Simulation summary

When the etch step (*O)SiF3 + HCOOH(g) → *OH + SiF3(OCHO)(g) (HCOOH breaking the last Si-O back bond; once the site has reacted with 2 HF) on α-cristobalite SiO2(101) with 4.9 single silanols per nm² (1.63 nm² cell) is calculated with HSE06-D3(BJ)//r2SCAN+rVV10 (remark: the saddle covers only a later part of the step; the saddle may be that of another motion), the calculated gap of the thin slab with its surface states (at the transition state) is 7.37 eV.